Simulation summary

According to EV93, orthorhombic CS2 in Pbcn (remark: doubtful) has a mean electron mass of 1.85 m_e.
At the DFT-PBEsol level, tetragonal Pd6SbTe2 in I4mm (under 7.5 GPa pressure) shows a volume of 17.6 Å³/atom.
According to DFT-r2SCAN, 4Hb-TaS2 in P63/mmc has a density of states within about 0.4 eV of the Fermi level of 0.505 states/eV per atom.
According to DFT-r2SCAN, orthorhombic Fe2Pd6Au in Fmmm (ferromagnetic (100) planes stacked antiferromagnetically) has a net moment of 0.00 μB/atom.
At the WC level, trigonal Mn2RuC6P6 in P-31m (remark: doubtful: it includes the strain energy of another functional's geometry) shows an energy of formation of 1.17 eV/atom.
According to MACE-MPA-0 (machine-learned potential), rhombohedral Fe2Te3 in R-3 has a shear modulus (Hill average) of 31.32 GPa, a Young's modulus (Hill average) of 73.15 GPa, an elastic constant C11 of 83.26 GPa, an elastic constant C12 of 18.31 GPa, an elastic constant C13 of 15.93 GPa and an elastic constant C33 of 65.67 GPa.
At the rVV10 level, UPSe in P4/nmm shows an energy of formation of -1.04 eV/atom.
According to DFT-PBEsol, orthorhombic TaAl2 in Fddd has a density of states within about 0.2 eV of the Fermi level of 0.993 states/eV per atom and an energy relative to the P6422 structure of -23.23 meV/atom.
According to DFT-r2SCAN, orthorhombic Ni2CuAl5 in Imm2 has a density of 5.001 g/cm³, a mean distance to the nearest neighbour of 2.578 Å, a lattice constant a of 3.645 Å, a lattice constant b of 3.739 Å, a lattice constant c of 15.39 Å and a mean distance from the Cu site to its 12 nearest neighbours of 2.665 Å.
At the DFT-r2SCAN level, tetragonal BiPO4 in I41/amd shows an energy of formation of -2.11 eV/atom. In experiments on BiPO4 (monoclinic, P21/c), the formation enthalpy is -1173 kJ/mol.
According to AM05, Cs2LiCoF6 in P-3m1 (remark: doubtful: it includes the strain energy of another functional's geometry) has an energy of formation of -2.38 eV/atom.
According to PET-OMAD-S+D3(BJ) (machine-learned potential), monoclinic SnTeS4 in P2/m has an energy of formation of -0.33 eV/atom.
According to r2SCAN+rVV10, trigonal HfTaS2Se2 in P-3m1 (remark: without LO-TO splitting) has a top optical phonon of 338 cm-1.
At the BEEF-vdW level, orthorhombic Hf6AlGaN2 in Amm2 (uniaxial strain ε = +1.6% along [001]) shows a density of states within about 0.2 eV of the Fermi level of 0.495 states/eV per atom, an energy relative to the unstrained cell of 2.160 meV/atom and a uniaxial stress, positive in tension of 2.576 GPa.
According to DFT-HSE06, monoclinic Cu2ZnSi2 in C2/m (ε_biax = -2% in the (001) plane) has a theoretical band gap of 0.00 eV.
According to DFT-HSE06, trigonal Cd2HgSSe2 in P-3m1 has a density of states within about 0.2 eV of the Fermi level of 0.160 states/eV per atom.
At the MS-B86bl level, Mn3Fe3PdNi in Cmcm (at 4.5 GPa) shows a net moment of 2.05 μB/atom.
According to DFT-PBEsol, Al5PSb4 in I-4 has a bulk modulus of 59 GPa.
At the SevenNet-l3i5 (machine-learned potential) level, CuMoSe4 in P1 (P1 order with 50% unlike pairs) shows a volume of 20.5 Å³/atom.
At the TASK level, tetragonal Ru2CoAl2 in I4/mmm shows a density of states within about 0.2 eV of the Fermi level of 0.673 states/eV per atom, a spin polarisation near the Fermi level of -57.60 % and a largest spin moment on one atom of 2.367 μB.
At the DFT-HSE06 level, monoclinic MgIn2SnAs4 in C2 shows a density of 4.994 g/cm³ and a mean distance to the nearest neighbour of 2.613 Å.
At the evGW0@PBEsol level, monoclinic In2Hf2O7 in C2/m shows a theoretical smallest direct gap of 4.446 eV.
At the DFT-PBEsol level, monoclinic In2Si2S5O in Cm shows a volume of 20.1 Å³/atom.
According to SevenNet-l3i5 (machine-learned potential), hexagonal Mo2Ga2C in P63/mmc has an elastic constant C44 of 16.83 GPa, a Poisson's ratio (Hill average) of 0.396, a longitudinal speed of sound in a polycrystal of 4.997 km/s, a transverse speed of sound in a polycrystal of 2.072 km/s and an elastic Debye temperature of 284.1 K.